formula  space group  case  functional  remark  result
reaction Rh(EtCp)(chd)* → Rh(cyclo[C(CHCH3)CHCHCHCH])(chd)* + H* on Rh(211) precovered with 7.3 CO per nm²  -  1.78 nm² cell, chd: 1,3-cyclohexadiene  harmonic transition-state theory on rev-vdW-DF2  this method missed its lab check on clean surfaces' barriers; may be too fast, as any rise to the separated fragments isn't counted  log10 of the forward rate constant in s⁻¹ at 200 °C 6.3; log10 of the forward rate constant in s⁻¹ at 300 °C 7.4; log10 of the forward rate constant in s⁻¹ at 400 °C 8.1; log10(s_r) at 300 °C, with s_r the reactive sticking coefficient without blocking by the layer 0.0
Al2O3 on the cation-terminated In0.5Ga0.5As(001) surface  -  Ga atom (bonded to 1 O at 1.83 Å and 2 As at 2.45 to 2.47 Å; 3.2 Å from the defect's centre; 0.6 Å into the In0.5Ga0.5As from the interface) at an O vacancy (charge 0; 0.8 Å into the amorphous Al2O3 from the interface) in a stack  hybrid DFT (HSE06)  one small model of the interface; the alloy is an ordered stand-in; atoms move off their sites  q_Ga (IAO, ground state) 0.59 e
Si2N2O  Cmc21, orthorhombic  (O_N + B_Si) complex, charge +1, spin 1/2, about C1 symmetry, nucleus: B with 1 O at 1.35 Å and 2 N at 1.44 to 1.55 Å, part of the defect, 1.55 Å from the atom with the most spin  r2SCAN on HSE06 geometries  in a test radical the isotropic part was over 25% off the all-electron value  isotropic ¹¹B hyperfine coupling constant -21.5 MHz; A_dip(¹¹B) (A∥ = A_iso + 2A_dip) 2.28 MHz
interstitial O at the coincidence interface of C54 TiSi2(001) with N-terminated wurtzite AlN(000-1)  -  one solute atom per 0.79 nm², matched at 4:9 surface cells, rotated by 0.1°, AlN strained by 2.5% and 1.9%, with a the shortest axis and c the longest  DFT-PBEsol  not checked against measurements; an idealized interface, with no sites tried inside the AlN  most negative segregation energy from an interstitial site in bulk TiSi2 (negative if segregation is favoured) -2.74 eV
B3-type GaN with cation-site occupancies of 8.33% Li and 8.33% Ta  -  stress-free, one quasi-random Ga40Li4Ta4N48 cell  HSE06 on r2SCAN+rVV10 geometries  not checked against measurements  energy referenced to the wurtzite polymorph -14.2 meV per formula unit
amorphous InGaZnO4 with 6.9 OH per nm²  -  band of the O-H stretch of weakly hydrogen-bonded OH bonded to Ga and In (one mode per cell) at the reacting site after the step O-Si(SiCl3)Cl2* + H2O → O-Si(SiCl3)Cl(OH)* + HCl (earlier: Si2Cl6 binds at O-H and loses Cl as HCl; SiCl3 = trichlorosilyl), 1.2 nm² cell  DFT-PBEsol  not checked against measurements; one small patch, and a learned potential made the glass; another conformer than in r2SCAN+rVV10; the product may have lower forms; rough, from few k-points  integrated IR absorption intensity per cell, summed over both in-plane polarisations 570 km/mol
single Y adatom on θ-TaN(0001) carrying a complete NH layer on the next N sites  -  -  rev-vdW-DF2  it has partly or wholly broken a bond of the surface; an idealized termination  shortest interatomic distance to H at the equilibrium adsorption site (lowest in energy) 2.09 Å; adatom height at the lowest-energy site, relative to the outermost atom of the clean surface 0.49 Å; Bader charge in the most favourable adsorption site 1.92 e; absolute value of the Hirshfeld-projected spin moment on the adatom, most stable site 0.00 μB
amorphous GaZnO_x (Ga/Zn = 5/1)  -  Ga atom (bonded to 4 O; 3.97 Å from the defect) (the higher in coupling of 2 such) at an O vacancy (charge 0; the missing O was bonded to 3 Ga and 1 Zn; nearest metals Ga at 1.6 Å, Ga at 1.8 Å, Ga at 2.1 Å, Zn at 2.7 Å and Ga at 3.5 Å)  HSE06 on r2SCAN geometries  such values missed their lab check; a learned potential made the glass  quadrupole interaction constant C_Q of the ⁷¹Ga nucleus 25.3 MHz
gaseous SeMeCl  -  name: chloro(methyl)selenium  binary-encounter-Bethe (BEB) theory on G0W0 levels//ωB97X-D3(BJ)  this method missed its lab check  maximum total electron-impact ionization cross section 11.2 Å²
clean GaN(0001) 2x2, Ga adatom model  -  reaction NH2N(CH3)2(g) → NH2* + N(CH3)2* (dissociative adsorption; NH2 goes to the Ga rest atom and N(CH3)2 to the Ga adatom) at an adatom and the nearest rest atom (bare Ga and bare Ga), 1.05 nm² cell  RPBE//r2SCAN+rVV10  not checked against measurements  adsorption energy of the reactant before it reacts (negative values mean binding) -0.41 eV; reaction energy relative to the separated reactants -2.61 eV
wurtzite AlN  P63mc  Ir on Al's site, charge -1, spin 3/2, about C3v symmetry, nucleus: Al with 4 N at 1.84 to 1.91 Å, 3.01 Å from the atom with the most spin, mean of 3 alike  DD-PBE0 on HSE06 geometries  -  ²⁷Al quadrupolar coupling constant -4.61 MHz; net unpaired spin inside the atomic Voronoi polyhedron 0.013 electrons
solid Cr(tBu-amd)2(C4H6N3) (C4H6N3 has SMILES Cc1n[n-]c(C)n1)  -  molecular crystal, space group C2/c, 2 formula units per primitive cell  rev-vdW-DF2  -  ρ 1.190 g/cm³; unique-axis lattice constant 16.311 Å; lowest zone-center optical phonon frequency 12 cm⁻¹
4H-SiC  -  (Mg_Si + Ge_Si) complex, on the hexagonal site of Si and the quasi-cubic site of Si, net spin 1 μB at charge -1 and 0 μB at charge -2  DFT (r2SCAN)  the pair isn't bound at some charges; from an extrapolated curve; such barriers missed their lab check, and real ones can be far lower  classical hole-capture energy barrier from the crossing of the configuration-coordinate curves, initial charge -2 0.94 eV
adsorbate-free Ir(111)  -  recoil ejection of Ir from the surface, kick along the outward normal to the Ir atom, which has 9 Ir-Ir bonds to the surface and is outermost, 0.76 nm² cell at 0 K, one trajectory after a recoil of 9.783 eV  r2SCAN molecular dynamics  -  site-projected magnetic moment of the Ir (atomic spheres) at 16.89 fs 0.00 μB; site-projected magnetic moment of the Ir (atomic spheres) at 35.63 fs 1.40 μB; site-projected magnetic moment of the Ir (atomic spheres) at 52.81 fs 1.68 μB; site-projected magnetic moment of the Ir (atomic spheres) at 76.56 fs 1.88 μB; site-projected magnetic moment of the Ir (atomic spheres) at 106.38 fs 2.08 μB; site-projected magnetic moment of the Ir (atomic spheres) at 142.19 fs 2.33 μB
monoclinic ZrO2(010) between TiN(001) electrodes with 5.5 more O per nm²  -  N atom (bonded to 6 Ti at 2.10 to 2.20 Å; 2.9 Å from the defect's centre; 4.3 Å into the electrode from the electrode's other outer plane) at O on N's site (4.3 Å into the electrode from the electrode's outer plane) in a stack  LAK ΔSCF on r2SCAN geometries  atoms' shifts narrowly missed their lab check; one small model of the interface  N 1s XPS peak position in binding energy (E_F = 0, calibrated to one measured peak) 397.07 eV; N 1s binding energy shift with respect to the average peak position within the electrode without the defect -0.05 eV
hydroxylated wurtzite ZnO(10-10), with 3.0 terminal OH, 3.0 bridging OH and 3.0 H2O per nm²  -  etch step *Zn + *OH + HF(g) → *Zn-F + H2O(g) (HF turning OH into H2O), 1.34 nm² cell  r2SCAN+rVV10  not checked against measurements  ΔE_ads prior to reaction (< 0 when bound) -0.85 eV; E(separated products) − E(separated reactants) -0.34 eV; ΔE (separated reactants → adsorbed products) -1.09 eV; energy required to desorb the volatile reaction product 0.75 eV